* Ru(C2H5)_ads → Ru_ads + C2H5_ads on ruthenium (10-11): harmonic transition-state theory on optB88-vdW//rev-vdW-DF2 (remark: the same calculation in rev-vdW-DF2 missed its lab check on barriers; an earlier saddle may be higher) lg(k_fwd/s⁻¹) at 200 °C 6.5, lg(k_fwd/s⁻¹) at 300 °C 7.4, lg(k_fwd/s⁻¹) at 400 °C 8.1, log10 of the backward rate constant in site⁻¹ s⁻¹ at 300 °C and unit coverages 9.5